We ran DFT-r2SCAN on amorphous Ni55W45 with one Ni atom replaced by Hf (mean over sites) (remark: a learned potential made the glass) and found that its net Bader charge of Hf is 1.42 e, its V_B(Hf) is 12.2 Å³, its Hf magnetic moment is 0 μB and its d_NN of Hf is 2.43 Å.

When a surface Hf atom (bonded to 5 O, and to F of the adsorbate; 1.2 Å below the adsorbate-free surface's top heavy atom) beside reacted XeF2 (split into Xe (with no bond to the surface) and 2 × F (on Hf)) on monoclinic HfO2(001) hydroxylated to 7.6 bridged OH groups/nm² (coverage 0.95 per nm²) is calculated with r²SCAN on r²SCAN+rVV10 geometries (remark: other products may be lower), the Bader atomic charge q(Hf) in the electronic ground state is 2.66 e and the q_Bader(Hf) with the core hole (hole charge included) is 2.83 e.

When a single interstitial Hf atom in a-Zr41Si11N48 (relaxed from the largest voids, mean over sites) is calculated with DFT-r2SCAN (remark: a learned potential made the glass), the net Bader charge on Hf in the relaxed resting position is 2.06 e, the volume of the Bader basin of Hf at its resting site is 13.1 Å³, the magnetic moment of Hf at rest is 0 μB and the shortest interatomic distance from Hf after relaxation is 2.07 Å.

We ran DFT-r2SCAN on the Hf_Al–O_i center in α-Al2O3 (charge -1, atom: Hf with 7 O at 1.98 to 2.23 Å, part of the defect) and found that its ground-state q_Bader(Hf) is 2.55 e.

When a Hf atom (bonded to 1 H at 2.01 Å and 5 O at 2.04 to 2.37 Å; bonded to the added H; 2.9 Å into the monoclinic HfO2(001) from the electrode's outer plane) at H on O's site (1.6 Å into the monoclinic HfO2(001) from the electrode's outer plane) in a stack of monoclinic-phase HfO2(001) capacitor with Ti3AlC(001) electrodes is calculated with DFT-r2SCAN (remark: one small model of the interface; the stack's own moments are left out), the net atomic charge of Hf from Bader analysis of the ground state is 2.18 e and the electron gain Δn at the core-hole site (bands within ~1 eV of E_F) is 0.83.

When a single interstitial Hf atom in a-Ta39Al14N47 (relaxed from the largest voids, mean over sites) is calculated with DFT-r2SCAN (remark: a learned potential made the glass), the net Bader charge on Hf in the relaxed resting position is 1.98 e, the volume of the Bader basin of Hf at its resting site is 12.3 Å³, the magnetic moment of Hf at rest is 0 μB and the shortest interatomic distance from Hf after relaxation is 2.13 Å.

When Hf migration by the vacancy mechanism in TiB2 (P6/mmm) (on Ti's site, paired with a vacancy of Ti) is calculated with DFT-r2SCAN, the Bader charge on Hf in the most stable configuration is 1.73 e, the local magnetic moment on Hf in the most stable configuration is 0 μB, the ground-state relaxation volume is 2.6 Å³, the shortest Hf-B distance in the lowest-energy state is 2.41 Å and the shortest Hf-Ti distance in the lowest-energy state is 3.03 Å.

We ran DFT-r2SCAN on Hf on Al's site in PtAl2 (Fm-3m) and found that its Hf Bader charge is 1.76 e, its local magnetic moment on Hf is 0 μB, its V_rel is 8.7 Å³, its d_min(Hf-Pt) is 2.61 Å and its d_min(Hf-Al) is 3.04 Å.

When a Hf atom (bonded to 1 H at 1.99 Å, 5 O at 2.07 to 2.31 Å and 1 N at 2.34 Å; bonded to the added H; 2.4 Å into the amorphous HfO2 from the electrode's outer plane) at interstitial H (1.6 Å into the amorphous HfO2 from the electrode's outer plane) in a stack of amorphous HfO2 layer between (001)-oriented TiN electrodes is calculated with DFT-r2SCAN (remark: one small model of the interface; the stack has a lower, rebuilt form; includes a wider rearrangement of the stack; atoms move off their sites), the net atomic charge of Hf from Bader analysis of the ground state is 2.62 e and the electron gain Δn at the core-hole site (bands within ~1 eV of E_F) is 0.58.

When the Hf_Zr–N_O center in baddeleyite (ZrO2) (charge -1, on the O site with 4 Zr at 2.15 to 2.27 Å, atom: Hf with 6 O at 2.07 to 2.27 Å and 1 N at 2.18 Å, part of the defect) is calculated with DFT-r2SCAN, the ground-state q_Bader(Hf) is 2.62 e.

When the Ca_Al–Hf_Al center in w-AlN (charge 0, atom: Hf with 5 N at 1.98 to 2.84 Å, part of the defect) is calculated with DFT-r2SCAN, the ground-state q_Bader(Hf) is 2.21 e.

When a Hf atom (in C6H17HfN3; bonded to 3 N, and to 2 N of the surface) of reacted Hf(NMe2)4 (split into C6H17HfN3 (on N and Si), H (on N) and C2H6N (on Si)) on beta-Si3N4 (10-10) (clean surface) (coverage 0.76 per nm²) is calculated with r²SCAN on r²SCAN+rVV10 geometries (remark: other products may be lower; less sure, as electrons probably drifted into a level that the hole pulls down), the q_Bader(Hf) with the core hole (hole charge included) is 2.29 e and the Bader electrons gained by the adsorbate upon core-hole creation (overestimates the charge transfer) is 0.43.